First-principles data

formula; symmetry; case; theory; remark; result
amorphous In-Ga oxide (In:Ga = 2:1); -; "O atom (bonded to 3 In and 1 Ga; 3.73 Å from the defect) at an O vacancy holding one H (charge +1; as H on metal; the missing O was bonded to 2 In and 1 Ga; nearest metals Ga at 1.9 Å, In at 2.1 Å, In at 2.4 Å, Ga at 3.0 Å and In at 3.1 Å)"; LAK on r2SCAN geometries; "such values missed their lab check; a learned potential made the glass"; C_Q(¹⁷O) 1.82 MHz
the reaction CH3CH2I* → C2H5* + I* on Ru(0001) precovered with 4.9 I per nm²; -; 1.02 nm² cell; harmonic transition-state theory on rev-vdW-DF2; "this method missed its lab check on clean surfaces' barriers; any barrier to entering the layer is left out; further bonds break past the saddle"; decadic logarithm of the reactive sticking coefficient at 300 °C in the absence of blocking by the layer -0.2
polar orthorhombic (Pca21) Hf0.5Zr0.5O2 with Y on 12.5% of the cation sites and compensating vacancies on 3.12% of the O sites; -; clamped to the polar phase's (111) plane at -2% biaxial strain, in its own lowest orientation, one quasi-random Hf14Zr14Y4O62 cell; r2SCAN+rVV10; not checked against measurements; "short lattice constant of the pseudocubic cell 5.066 angstrom; intermediate pseudocubic lattice parameter 5.101 angstrom; length of the longest pseudocubic cell edge 5.208 angstrom"
gaseous CaMe; -; name: methylcalcium; binary-encounter-Bethe (BEB) theory on G0W0 levels//ωB97X-D3(BJ); not checked against measurements; "electron-impact total ionization cross section (TICS) at 8 eV 1.28 Å²; electron-impact total ionization cross section (TICS) at 10 eV 2.57 Å²; electron-impact total ionization cross section (TICS) at 12 eV 3.61 Å²; electron-impact total ionization cross section (TICS) at 15 eV 5.18 Å²; electron-impact total ionization cross section (TICS) at 20 eV 6.95 Å²; electron-impact total ionization cross section (TICS) at 30 eV 8.66 Å²"
otherwise bare GaN(10-10); -; "reaction GaCl2* + H* → GaCl* + HCl(g) (elimination from an adsorbed fragment; the group's Cl leaves with the other site's H) at two bonded surface atoms (Ga-H and N-GaCl2), 1.32 nm² cell"; rev-vdW-DF2//r2SCAN+rVV10; "not checked against measurements; the surface rearranged as it relaxed"; reaction energy with products at infinite separation 1.25 eV
amorphous phase of TiO2; -; one N2 molecule; PBE0-D3(BJ) on r2SCAN+rVV10 geometries; "not checked against measurements; a learned potential made the glass"; ΔE_sol (free gas → lowest-energy site, negative if exothermic, median over 5 cells) 1.07 eV
H atom transfer from adsorbed CH3CH(CH3)NH2 to the Al-terminated NiAl(100) surface, leaving CH3CH(CH3)NH*; -; -; r2SCAN+rVV10//rev-vdW-DF2; the same calculation in rev-vdW-DF2 missed its lab check; "forward barrier Ea,fwd, referenced to the adsorbed reactant 0.92 eV; ETS − E(gas-phase reactant) -0.70 eV"
antipolar orthorhombic (Pbca) Hf0.5Zr0.5O2 with Y on 9.38% of the cation sites and V on 9.38% of the cation sites; -; stress-free, one quasi-random Hf13Zr13Y3V3O64 cell; r2SCAN+rVV10; "not checked against measurements; the polar phase is strongly distorted"; energy relative to the polar orthorhombic Pca2_1 phase 17.0 meV per formula unit
clean GaSb(110); -; "etch step *GaF + HF(g) → *GaF-F + H (on 1 Sb), where F is shared with Ga (HF splitting its H-F bond; once the site has reacted with 1 HF), 1.58 nm² cell"; HSE06-D3(BJ)//r2SCAN+rVV10; not checked against measurements; "E_act (adsorbed reactants → TS) 0.73 eV; E(TS) − E(separated reactants) 0.05 eV; reverse barrier 0.29 eV"
diffusion of the interstitial O in bulk tetragonal MoSi2; -; -; PBEsol; the same calculation in r2SCAN missed its lab check; E_mig 0.87 eV
trisilylamine adsorbed on bare wurtzite ZnO(10-10); -; coverage 0.75 per nm², intact; ωB97M-V//r2SCAN+rVV10; "not checked against measurements; at best metastable, as a reacted form is lower in r2SCAN+rVV10"; electronic adsorption energy ΔE_ads, exothermic negative -1.23 eV
tetragonal ordered Ga0.5Al0.5Sb; No. 115; P_Sb, an ordered alloy, in the growth that favours it most, with chemical potentials relative to the elements of -0.98 eV for P and 0 eV for Sb; r2SCAN+rVV10 with HSE06 band edges; not checked against measurements; "E_f(q = 0, EF = E_VBM) 0.58 eV; formation energy with the Fermi level at midgap 0.58 eV"
Br + SiH(CH3)3 → HBr + Si(CH3)3 (abstraction, gas phase); -; -; ωB97M-V//ωB97X-D3(BJ); -; "enthalpy of reaction at 298 K 41.6 kJ mol⁻¹; ΔGr at 1 bar and 100 °C 30.6 kJ mol⁻¹; ΔGr at 1 bar and 200 °C 27.7 kJ mol⁻¹; ΔGr at 1 bar and 300 °C 24.8 kJ mol⁻¹; ΔGr at 1 bar and 400 °C 22.0 kJ mol⁻¹"
O-site N in amorphous Ga-Zn mixed oxide ([Ga]:[Zn] = 5:1); -; mean over sites; r2SCAN; "a learned potential made the glass; not checked against measurements, and a related check on crystals missed"; ΔE for filling V_O with ½N2 (q = 0 → -1, EF = E_CBM, negative if favorable) -0.52 eV
amorphous In-Ga oxide (In:Ga = 3:1); -; "O atom (of a hydroxyl; neighbours In at 2.19 Å (which has 6 O), In at 2.24 Å (6 O), In at 2.48 Å (6 O); H at 0.979 Å; 0.98 Å from the defect) at interstitial H (charge +1; as a hydroxyl; nearest metals In at 2.5 Å, In at 2.7 Å, In at 2.9 Å, In at 3.0 Å and In at 3.1 Å)"; r2SCAN; "such values missed their lab check; a learned potential made the glass"; "C_Q(¹⁷O) -5.78 MHz; asymmetry ηQ of the quadrupole coupling tensor 0.63"
single-layer α-In2Se3-structured Ga2SeTe2 with atomic planes Te/Ga/Se/Ga/Te from the bottom up; -; relaxed from a polar start, fourfold metal below and sixfold above; r2SCAN; "not checked against measurements; the polar form is unstable; another form is lower than the polar one"; "lattice parameter 4.050 angstrom; thickness t between the top and bottom planes of atoms 6.52 angstrom; height of the central anion above the average metal height 0.389 angstrom; perpendicular 2D polarization P⊥ (positive from bottom to top) -8.1 pC/m; V(top vacuum) − V(bottom vacuum) -0.915 V"
non-crystalline In–Ga–Zn oxide with [In]:[Ga]:[Zn] = 4:1:1; -; "O atom (bonded to 1 In and 2 Ga; 2.86 Å from the defect) at an O vacancy (charge +2; the missing O was bonded to 2 In and 1 Ga; nearest metals In at 2.5 Å, Ga at 2.6 Å, In at 2.6 Å, In at 3.2 Å and In at 3.5 Å)"; LAK on r2SCAN geometries; "such values missed their lab check; a learned potential made the glass; the sign means little, as η is near 1"; C_Q(¹⁷O) -2.80 MHz
Ir(C2H4)2Cp adsorbed on Si-terminated IrSi(011) (axes b < a < c); -; -; detailed balance with unit sticking on rev-vdW-DF2; this method missed its lab check on binding energies; "lg(k_des/s⁻¹) at T = 200 °C 1.2; lg(k_des/s⁻¹) at T = 300 °C 4.5; lg(k_des/s⁻¹) at T = 400 °C 6.7"
β-Si3N4(0001) with 6.0 NH2 and 6.0 NH per nm²; -; "band of the twist of NH2 bonded to Hf and Si (the lower in wavenumber of 2 such; one mode per cell) at the reacting site after the step N-HfCl(NH2)2* + NH3 → N-Hf(NH2)3* + HCl (earlier: HfCl4 binds at N-H and loses Cl as HCl, then NH3 replaces the grafted group's Cl with NH2, releasing HCl (twice)), 1.5 nm² cell"; r2SCAN+rVV10; the product may have lower forms; assigned motion's contribution to the vibrational band 49 %
clean Mo(110) surface; -; "C atom (in C5H5; bonded to H and 2 C, and to Mo of the surface) of the adsorbed product of the step CoCp2 → Co(C5H5)* + C5H5*, coverage 0.89 per nm²"; PBEsol ΔSCF on r2SCAN+rVV10 geometries; "not checked against measurements; the product may have lower forms"; EB(C 1s) + Φ(adsorbate-free surface) − EB(C 1s of C bonded to 4 H in gas-phase CH4) -1.93 eV
a-HfO2 (6.7 OH/nm²); -; band of the O-H stretch of OH bonded to two Hf (one mode per cell) at the reacting site after the step O-H* + MoO2Cl2 → O-MoO2Cl* + HCl, 1.2 nm² cell; r2SCAN+rVV10; "one small patch, and a learned potential made the glass; the product may have lower forms"; "average bond length for the stretching mode 0.962 angstrom; longitudinal interatomic force constant (Cartesian IFC) of the bond 49.4 eV/Å²"
reaction CoCl2* + Si* → CoCl* + SiCl* on Co/Si-terminated CoSi2(110); -; -; harmonic transition-state theory on rev-vdW-DF2; "this method missed its lab check on barriers; the saddle is only one stage's, and another may be higher; DFT didn't follow the whole path"; "log₁₀(k1/s⁻¹), forward step, per site with θ = 1 for each adsorbed reactant, T = 200 °C 8.3; log₁₀(k1/s⁻¹), forward step, per site with θ = 1 for each adsorbed reactant, T = 300 °C 9.1; log₁₀(k1/s⁻¹), forward step, per site with θ = 1 for each adsorbed reactant, T = 400 °C 9.6; log10 of the reverse rate constant in s⁻¹ at 300 °C, per site at unit coverages -3.1"
H interstitial near the polar-face interfaces of SiO2 on 4H-SiC, model 3; -; 2.0 Å into the amorphous SiO2 from interface 2, the C face, (000-1), of 4H-SiC against SiO2, bonded to 1 C at charge +1, bonded to 1 C at charge -1; HSE06; "one site in one model; its depth differs with its charge"; "net spin magnetic moment in charge state -1 0.00 μ_B; H–C bond length, the shortest bond of the H atom, in charge state -1 1.090 angstrom; intrinsic atomic orbital (IAO) partial charge of H in charge state -1 0.20 e"
ordered Hf0.5Zr0.5O2; No. 7; Rh_Hf, net spin 1 μB at charge -2 and 0 μB at charge -3, in a metastable form at charge -2; r2SCAN; such barriers missed their lab check, and real ones can be far lower; "classical electron capture barrier at charge -2 from the configuration coordinate diagram 0.07 eV; Marcus barrier for conduction-band electron capture by the -2 charge state 0.07 eV"
Al_Si at the coincidence-site-lattice interface between Si-terminated NiSi2(111) and O-terminated α-quartz SiO2(0001); -; one solute atom per 0.88 nm², matched at 7:4 surface cells, rotated by 19.1°, SiO2 strained by 2.4% and 2.4%; r2SCAN; "not checked against measurements; an idealized interface, with no sites tried inside the SiO2; the partner has distorted; the conductor would break within itself first; the bare oxygen-rich face may have a lower form"; bulk-to-free-surface segregation energy of a substitutional solute, bulk NiSi2 to NiSi2 fracture surface (negative ⇒ segregation favoured) 0.44 eV
α-Al2O3; No. 167; (C_O–Ge_Al) defect complex, charge 0, C1 symmetry; PBEsol at r2SCAN's lattice; -; carbon–germanium bond distance in the defect center 1.825 angstrom
short-circuited TiB2(0001)/Hf0.5Zr0.5O2(001)/TiB2(0001) capacitor with a polar Pca2_1 film and B-terminated electrodes; -; 8 cation planes thick, ordered alloy, AlB2-type TiB2 strained to fit the film, abrupt single-domain model, polarization counted from cubic fluorite; TASK on r2SCAN+rVV10 geometries; not checked against measurements; out-of-plane electric field in the film (negative when opposite to the polarization) 6.3 MV/cm
PH2(ads) → PH(ads) + H(ads) on the Rh(100) surface; -; -; r2SCAN+rVV10//rev-vdW-DF2; "the same calculation in rev-vdW-DF2 missed its lab check; the saddle is mainly another motion than the bond's breaking"; forward barrier Ea,fwd, referenced to the adsorbed reactant 0.01 eV
reaction SiH2Cl2* → SiH2Cl* + Cl* on Si-terminated NiSi2(111) precovered with 5.2 CH2CHCH2 per nm²; -; 1.15 nm² cell; rev-vdW-DF2; "this method missed its lab check on clean surfaces' barriers; the surface itself rearranges; the layer has a lower arrangement that the search missed; the layer rearranges into a higher form than its reference, and a lower one may exist; the search may have missed a lower arrangement of the layer; the barrier may be too low, as DFT didn't follow the whole path"; "forward barrier Ea,fwd, referenced to the adsorbed reactant 1.64 eV; reverse barrier referenced to the products adsorbed separately 2.10 eV"
reaction 3 HfI4(g) + 9/2 N2H4(g) → Hf3N4(s) + 3/2 N2(g) + 2 NH3(g) + 12 HI(g); -; -; optB88-vdW//rev-vdW-DF2; this method missed its lab check, putting depositions too far uphill; "ZPE-uncorrected reaction energy (electronic energies only) 0.38 eV; reaction free energy at 200 °C with each gas at 1 bar -6.09 eV; reaction free energy at 300 °C with each gas at 1 bar -7.05 eV; reaction free energy at 400 °C with each gas at 1 bar -8.02 eV"
wz-CdS (P6_3mc) with 1.39% Br substitution on the S sublattice, 2.8×10²⁰ cm⁻³; -; periodic array of neutral dopants, at the undoped r2SCAN+rVV10 lattice, no spin-orbit coupling; TASK on r2SCAN geometries; not checked against measurements; "zone-folding-corrected Fermi velocity ratio vF(doped)/vF(undoped band) 1; unfolded spectral weight at the Fermi level 98 %; Br character of the band at the Fermi surface 0.6 %; percentage contribution of the replaced atom to the undoped band at the Fermi level 0.6 %"
otherwise saturated H/Si(001)-(2×1) surface; -; reaction I* + H* → HI(g) (recombinative desorption) at neighbouring atoms of two dimers in one row (Si-I and Ge-H), 2.36 nm² cell; r2SCAN+rVV10; -; shift in the cell's dipole toward the vacuum after the step and purge of any gaseous product, referenced to the pre-step surface 0.10 e Å